{"compound": "Ba₂Fe₃Ge₄Pd", "space_group": "P4₂/mcm, #132", "system": "double counting: fixed, bands: r2scan, kelvin: 600", "method": "r2SCAN+DMFT at 600 K with a fixed double counting", "relative DMFT spectral weight of the magnetic ions at the poorer gap edge (taken as 0 for no gap or a gap set by a wide band) [%]": 0.00}
{"compound": "(110)-oriented K₄O₄Pb surface", "space_group": "P1̄, #2", "method": "r2SCAN", "surface formation energy [J m-2]": 0.39}